Computed values

Q: What does MACE-MPA-0 (machine-learned potential) give for CoHfNiSi2 (C2/m)?
A: The isotropic shear modulus μ (Hill approximation) is 85.74 GPa, the aggregate Young's modulus Y (VRH) is 220.4 GPa, the Voigt-Reuss-Hill Poisson ratio ν_VRH is 0.285, the polycrystalline P-wave velocity is 5.754 km/s, the polycrystalline shear wave velocity is 3.152 km/s and the θ_D from the mean sound velocity is 438.8 K.

Q: What does MACE-MPA-0+D3(BJ) (machine-learned potential) give for Ge2N8SiSn3 (Pm)?
A: The isotropic shear modulus μ (Hill approximation) is 42.06 GPa, the aggregate Young's modulus Y (VRH) is 115.7 GPa, the frequency of the highest optical mode at Γ in the computed cell is 828.9 cm-1, the mixing enthalpy with respect to P21/m Si2GeN4 and P21/m Sn2GeN4 is 44.50 meV/atom, the Voigt-Reuss-Hill Poisson ratio ν_VRH is 0.376 and the empirical-model Hv is 6.351 GPa.